compound, symmetry, case, theory, remark, result
diamond cubic Si, -, "chromium–indium defect pair (Cr_i–In_Si), charge 0, spin 5/2, about C3v symmetry, nucleus: Si with 3 Si at 2.33 to 2.37 Å, 1 In at 2.60 Å and 1 Cr at 2.81 Å, 2.81 Å from the atom with the most spin, mean of 3 alike", r²SCAN on HSE06 geometries, -, net spin on the atom (in its Voronoi cell) 0.057 electrons
3C-SiC, "F-43m, no. 216", "carbon–carbon defect pair (CSi–CSi), 3C polytype, charge +1, spin 1/2, about Cs symmetry, nucleus: Si with 4 C at 1.87 to 1.90 Å, 1.9 Å from the atom with the most spin, mean of 2 alike", PBEsol on HSE06 geometries, -, net spin on the atom (in its Voronoi cell) 0.012 electrons
adsorbate-free AlN(10-10), -, "ordered monolayer of the phosphonic acid C6H2F5O3P (R-PO(OH)2 → RPO3H* + H*, R = pentafluorophenyl, H* on a surface anion), surface density 3.24 molecules per nm², 2 in each cell", rev-vdW-DF2, "this kind of calculation missed its lab check; such tilts were far too large; protons moved, so the layer isn't quite the equation's product", mean tilt of the tails from the surface normal 37 degrees
bare w-ZnO(10-10), -, "O atom (bonded to H and C, and to Zn of the surface; donating an H bond to O) of intact adsorbed MeOH, θ = 0.75 nm⁻²", PBEsol ΔSCF on r²SCAN+rVV10 geometries, not checked against measurements, core-level O 1s binding-energy shift (relative to O bonded to H and C in gaseous MeOH) -1.10 eV
MgZn7Se8, F-43m, "Sb on Zn's site, an ordered alloy, on the 4b site with 4 Se neighbours at a mean 2.47 Å", DD-RSH-CAM, -, transition level above valence band (0/-1) 2.86 eV; transition level below conduction band (0/-1) 0.34 eV
reaction NiH(tmeda)Cl* → Ni(tmeda)Cl* + H* on Al-terminated NiAl(100), -, tmeda: tetramethylethylenediamine, RPBE//rev-vdW-DF2, -, activation barrier from the adsorbed reactant 0.49 eV
a-In–Ga–Zn–O with cation ratio In:Ga:Zn = 4:1:1, -, "O atom (neighbours Ga at 1.80 Å (which has 4 O), Ga at 1.91 Å (5 O), In at 2.08 Å (5 O)), defect-free, melt-quenched sample 6", r²SCAN ΔSCF, not checked against measurements; a learned potential made the glass, core-level O 1s binding-energy shift (relative to its element's mean in the defect-free film) 0.45 eV
reaction Si3H8* → SiH3SiHSiH3* + H* on Si-terminated IrSi(011) (axes b < a < c) precovered with 2.5 CH2CHCH2 per nm², -, 1.57 nm² of surface per periodic cell, r²SCAN+rVV10//rev-vdW-DF2, "the same calculation in rev-vdW-DF2 missed its lab check on clean surfaces' barriers; the layer rearranges into a higher form than its reference, and a lower one may exist; it binds differently on the clean surface; the clean surface's value is doubtful", "energy of the transition state less that on the clean surface, both relative to the gas 1.07 eV"
wurtzite GaN, -, "calcium–boron defect pair (CaGa–BGa), lowest-energy configuration for each charge state", DD-r²SCAN, not checked against measurements, "relaxation volume (charge -1, Fermi level at the valence band top) 2.4 Å³; relaxation volume (charge -1, Fermi level at the conduction band bottom) -3.6 Å³; slope of the formation energy with tensile biaxial strain in the (001) plane (charge -1, Fermi level at the valence band top) -130 meV/%; slope of the formation energy with tensile strain under uniaxial stress along [100] (charge -1, Fermi level at the valence band top, minimum over orientations) -94 meV/%; slope of the formation energy with tensile strain under uniaxial stress along [100] (charge -1, Fermi level at the valence band top, maximum over orientations) 56 meV/%"
acidic hydrolytic cleavage of the Ge-Ge linkage in the Ge cluster model Ge(GeH3)3-GeH3 with aqueous H3O⁺, -, "3 more waters included explicitly, 1 mol dm⁻³ etchant, proceeds directly with no adduct", LC-ωPBE-D3(BJ)/SMD//B3LYP-D4, this method missed its lab check; ωB97M-V's barriers for Ge and SiGe are far above those from measured etch rates, "Gibbs energy barrier at 25 °C (largest rise from the reactants or any minimum reached first) 195.8 kJ/mol; log10 of the Eyring rate per bond in s⁻¹ (25 °C, 1 mol/L of etchant) -21.5"
α-Al2O3(0001) bearing 15.3 bridging OH per nm² (hydroxylated), -, "reaction O-SiH3* + H2O → O-SiH2(OH)* + H2 (co-reactant's ligand exchange; following O-H* + SiH3(NiPr2) → O-SiH3* + HNiPr2; the grafted Si is bonded to one O of the surface), calculated in a cell of 1.37 square nanometers", transition-state theory on RPBE//r²SCAN+rVV10, r2SCAN+rVV10 missed its lab check on barriers, "log10 of the rate constant of crossing the barrier in s⁻¹ (from the adsorbed state, 300 °C) -2.9"
shorted capacitor of polar (Pca21) Hf0.5Zr0.5O2 (001) on Ti-ended TiN(111) and under Ta-ended TaN(111), -, "8 cation planes thick, ordered alloy, rock-salt TiN and rock-salt TaN strained to fit the film, abrupt single-domain model, polarization counted from cubic fluorite", r²SCAN+rVV10, not checked against measurements, lower principal strain of the bottom electrode to fit the film (positive if tensile) 1.2 %; higher principal strain of the bottom electrode to fit the film (positive if tensile) 1.4 %; lower principal strain of the top electrode to fit the film (positive if tensile) -2.6 %; higher principal strain of the top electrode to fit the film (positive if tensile) -2.4 %
Zn2SnO4 (P4122) with Ce on 6.25% of the Zn sites (1.5×10²¹ cm⁻³), -, "periodic array of neutral dopants, site beside 4 O, at the undoped r2SCAN lattice, site symmetry 2", r²SCAN, not checked against measurements, mean linear lattice strain if the cell were freed 1.054 %; lattice strain along c if the cell were freed 1.121 %; lattice strain perpendicular to c if the cell were freed 1.020 %; linear lattice strain per dopant density 6.83 Å³; calculated change in the band gap from the dopants' lattice strain alone -0.133 eV
α-cristobalite SiO2(101) slab with 4.9 single Si–OH groups per square nanometer of surface, -, "reaction Zn-O-H* + AlMe3 → Zn-O-AlMe2* + CH4 (next cycle's ligand exchange; following O-H* + ZnMe2 → O-ZnMe* + CH4 and then O-ZnMe* + H2O → O-Zn(OH)* + CH4; the grafted Zn is bonded to one O and one OH of the surface), calculated in a cell of 1.63 square nanometers", HSE06-D3(BJ)//r²SCAN+rVV10 with a ωB97M-V cluster correction, r2SCAN+rVV10 missed its lab check on barriers, activation barrier (from the adsorbed state) 1.30 eV; transition-state energy (relative to the separated reactants) -0.55 eV; reverse barrier (from the adsorbed products) 1.49 eV
"Si-rich hydrogenated amorphous silicon nitride (a-SiN:H, 13 at.% H, Si52N56H16 supercell)", -, "reaction Si-Si + H2 → Si-H + H-Si of one molecule with one Si-Si bond, one scissile bond of 2.26 Å chosen for a low-energy transition state, 3 N and 1 Si around the attacked Si, 3 N and 1 Si around the leaving Si at 96°, 109° and 122° to the scissile bond", PBE0-D3(BJ) on r²SCAN+rVV10 geometries, not checked against measurements; the glass is a bond-switching model, energy of the molecule beside the bond before it reacts (relative to the free gas and the empty glass) -0.19 eV
bulk solid FeCl2, C2/m, etch reaction FeCl2(s) + 2 Hhfac(g) → Fe(hfac)2(g) + 2 HCl(g), HSE06-D3(BJ)//r²SCAN+rVV10, only r2SCAN+rVV10 has a lab check's verdict, overall reaction energy per atom removed 1.65 eV